Task: estimate the LDA result for V2Pt3Pd in Pmm2 (remark: doubtful: it includes the strain energy of another functional's geometry).
Answer: E_form -0.50 eV atom⁻¹

Task: estimate the r²SCAN+D3(BJ) result for 3R-tantalum disulfide in R3m, rhombohedral ((0001) biaxial strain, ε = +1%).
Answer: perpendicular strain ε⊥ along the (0001) normal -0.260 %

Q: What does PBEsol give for SrPbSb2O4Cl2 in Amm2, orthorhombic (remark: doubtful)?
A: The orientationally averaged effective hole mass (harmonic average) is 2.804 m₀.

Q: What does PBEsol on HSE06 bands + spin-orbit coupling give for Zn2SnSiN4 in Pm, monoclinic (remark: doubtful)?
A: The 300 K hole mobility μp, avg. over crystal directions is 23.99 cm²/Vs.

Task: estimate the r2SCAN result for Sr4YSc7O16 in Pm.
Answer: density 4.698 g/cm^3, mean nearest-neighbour (NN) spacing 2.173 Å, a-axis lattice constant 9.766 Å, b-axis lattice constant 3.215 Å, c-axis lattice parameter 11.37 Å and conventional-cell β 90.46 °

Q: What does HSE06 give for SnSi4Ge2C in Cm (-4.5% biaxial strain in the (001) plane, other dimensions held)?
A: The calculated band-gap energy is 0.00 eV.

Q: What does LDA give for Cu2CdTiS4 in I-42m, tetragonal?
A: The conduction-band effective mass is 0.81 m₀.

Task: estimate the PBEsol result for Mg2CdP2 in P3m1, trigonal.
Answer: frequency of the lowest Γ-point optical mode (negative values denote imaginary frequencies) 114.5 cm^-1